HSE06 hybrid DFT run on Sn₂InPtBa (Imm2), (001) plane strained biaxially by -1.6% finished: DOS near EF (about ±0.2 eV) = 0.332 states/eV per atom, ΔE vs. the undeformed cell = 3.620 meV atom⁻¹, average in-plane stress (σxx + σyy)/2 (tensile > 0) = -1.413 GPa
SG4 run on V5Cu (Cmmm) finished: DOS near EF (about ±0.2 eV) = 1.236 states/eV per atom
r2SCAN meta-GGA run on Ga₄CuAg (P4/mmm) finished: DOS near EF (about ±0.2 eV) = 0.269 states/eV per atom
SCAN run on HgSr (Pm3̄m) finished: DOS near EF (about ±0.2 eV) = 0.626 states/eV per atom, ⟨vF⟩ = 6.856 10⁵ m/s
r2SCAN meta-GGA run on AuTiZr (I4mm) (remark: doubtful: the average over energy may be far from the value at the Fermi level itself, and can even change the other way) finished: DOS near EF (about ±0.2 eV) = 0.501 states/eV per atom
HSE06 hybrid DFT run on ordered PbGe₀.₂₅Sn₀.₇₅ (P4̄3m) finished: DOS near EF (about ±0.2 eV) = 0.139 states/eV per atom
GGA-PBEsol run on NiVLa₂O₆ (R3̄) (remark: not the ground state) finished: DOS near EF (about ±0.2 eV) = 0.563 states/eV per atom, DOS spin polarization near EF = 46.85 %, shear modulus (VRH average) = 55.59 GPa, VRH Young's modulus = 151.2 GPa, C11 = 268.7 GPa, C12 = 153.8 GPa
BLYP run on InNiRuSc (F4̄3m) finished: DOS near EF (about ±0.2 eV) = 0.424 states/eV per atom, ⟨vF⟩ = 3.448 10⁵ m/s, shear modulus (VRH average) = 44.57 GPa, VRH Young's modulus = 119.1 GPa, C11 = 163.2 GPa, C12 = 100.0 GPa
HSE06 hybrid DFT run on RuTi₆Te₂ (P6̄2m) finished: DOS near EF (about ±0.2 eV) = 0.642 states/eV per atom
PBEsol+SOC run on Al₃VZr₂ (R3̄m) finished: DOS near EF (about ±0.2 eV) = 0.997 states/eV per atom, largest local spin magnetic moment μ_spin = 0.295 μB, max. abs. orbital moment on a single atom = 0.016 μB
HSE06 hybrid DFT run on Sr2Ga3Al (P-6m2) (remark: doubtful) finished: DOS near EF (about ±0.2 eV) = 0.399 states/eV per atom
HSE06 hybrid DFT run on RhMo₂ (Cmme) finished: DOS near EF (about ±0.2 eV) = 0.493 states/eV per atom